Calculated properties

Formula	Symmetry	Case	Theory	Highest local vibrational mode (LVM) frequency with only this atom allowed to move [cm⁻¹]	Middle principal Einstein frequency of the atom with the rest of the lattice held fixed [cm⁻¹]	Einstein wavenumber along the softest principal axis (all other atoms fixed) [cm⁻¹]
wurtzite beryllium monoxide	P6$_3$mc, #186	nearest-neighbor H$_{\mathrm{i}}$–B$_{\mathrm{Be}}$ pair, charge 0, Cs symmetry, atom: the defect's H, with 1 B and 2 Be as neighbours	DFT (r2SCAN)	2924	1796	1636